Simulation summary

Compound	Case	Functional	Remark	Mixing enthalpy ΔH_mix with respect to WSe2 and WS2 in the same 2D structure [meV atom⁻¹]
WSeS (tungsten sulfoselenide)	freestanding sheet	LDA	doubtful: the cell and its end members may not have kept one structure	-1.606
W3SeS5	freestanding sheet	r2SCAN	doubtful: it includes the strain energy of another functional's geometry	0.403
W3Se5S	freestanding sheet	HSEsol	doubtful: it includes the strain energy of another functional's geometry	0.471
W3Se4S2	freestanding sheet	GFN1-xTB (tight binding)	doubtful: the cell and its end members may not have kept one structure	-7.742